First-principles data

According to PBEsol, NaLiNb2O6 (R3) has a lattice constant a of 5.273 Å, a c lattice constant of 14.82 Å, a mass density of 4.352 g/cm3, an average nearest-neighbor distance ⟨d_NN⟩ of 1.962 Å, a shortest bond length from Li to its first coordination sphere of 2.205 Å and a longest Li bond length in the first coordination shell of 2.273 Å.
According to PBE+U, SrEuP2 (P-62m) has a lattice constant a of 8.017 Å and a c lattice constant of 6.040 Å.
According to PBE, ordered Sn0.5Si0.5C (P63mc) has a lattice constant a of 3.342 Å, a c lattice constant of 11.04 Å, a mass density of 5.312 g/cm3, an average nearest-neighbor distance ⟨d_NN⟩ of 1.967 Å, a shortest bond length from C to its first coordination sphere of 1.872 Å and a longest C bond length in the first coordination shell of 2.213 Å.
At the r²SCAN level, SnSiO4 (Cc) (-1.2% uniaxial strain along [010]) shows a lattice constant a of 9.689 Å, a unit-cell parameter b of 4.971 Å, a c lattice constant of 8.895 Å, a mass density of 3.617 g/cm3, an average nearest-neighbor distance ⟨d_NN⟩ of 1.669 Å and a shortest bond length from Si to its first coordination sphere of 1.605 Å.